Simulation summary

the gas-phase dissociation HfClBr2⁻ → HfClBr⁻ + Br was studied in ωB97M-V//ωB97X-D3(BJ) (remark: not checked against measurements), where its ΔE$_{diss}$(0 K) equals 4.34 eV. the H⁻ + SiCl$_2$ dissociation channel of isolated SiHCl$_2$⁻ was studied in ωB97M-V//ωB97X-D3(BJ) (remark: not checked against measurements), where its ΔE$_{diss}$(0 K) equals 3.51 eV.